We ran r²SCAN on BaPdGe3 in I4mm and found that its average on-site force constant of Ba is 82 N/m, its average on-site force constant of Pd is 109 N/m and its average on-site force constant of Ge is 86 N/m.

We ran r²SCAN on AgIrS2 in No. 11 and found that its average on-site force constant of Ag is 79 N/m, its average on-site force constant of Ir is 352 N/m and its average on-site force constant of S is 221 N/m.

We ran r²SCAN on carlfriesite (CaO8Te3) and found that its average on-site force constant of Ca is 114 N/m, its average on-site force constant of Te is 479 N/m and its average on-site force constant of O is 212 N/m.

When Mn2O6V in No. 136 is calculated with r²SCAN+U, the average on-site force constant of Mn is 405 N/m, the average on-site force constant of V is 321 N/m and the average on-site force constant of O is 234 N/m.

We ran r²SCAN+rVV10 on KS2Y in No. 166 and found that its average on-site force constant of K is 42 N/m, its average on-site force constant of Y is 138 N/m and its average on-site force constant of S is 99 N/m.

We ran r²SCAN+rVV10 on Ag3TaTe4 in No. 215 and found that its average on-site force constant of Ag is 76 N/m, its average on-site force constant of Ta is 242 N/m and its average on-site force constant of Te is 129 N/m.

When BaO5PdSm2 in No. 127 is calculated with r²SCAN, the average on-site force constant of Ba is 81 N/m, the average on-site force constant of Sm is 219 N/m, the average on-site force constant of Pd is 394 N/m and the average on-site force constant of O is 162 N/m.

We ran r²SCAN+U on Zn2CrV3O8 in R-3 and found that its average on-site force constant of Zn is 167 N/m, its average on-site force constant of Cr is 353 N/m, its average on-site force constant of V is 312 N/m and its average on-site force constant of O is 227 N/m.

When Ta3Ge in I-4 is calculated with r²SCAN, the average on-site force constant of Ta is 196 N/m and the average on-site force constant of Ge is 233 N/m.

We ran r²SCAN+U on Mn2(SO4)(OH)2 in C2/c and found that its average on-site force constant of Mn is 141 N/m, its average on-site force constant of H is 276 N/m, its average on-site force constant of S is 1207 N/m and its average on-site force constant of O is 359 N/m.

When rubidium tetraphenylborate (C24H20BRb) in No. 121 is calculated with r²SCAN+rVV10, the average on-site force constant of Rb is 44 N/m, the average on-site force constant of B is 486 N/m, the average on-site force constant of C is 759 N/m and the average on-site force constant of H is 226 N/m.

We ran r²SCAN on Gd2MoO6 in No. 15 and found that its average on-site force constant of Gd is 208 N/m, its average on-site force constant of Mo is 786 N/m and its average on-site force constant of O is 213 N/m.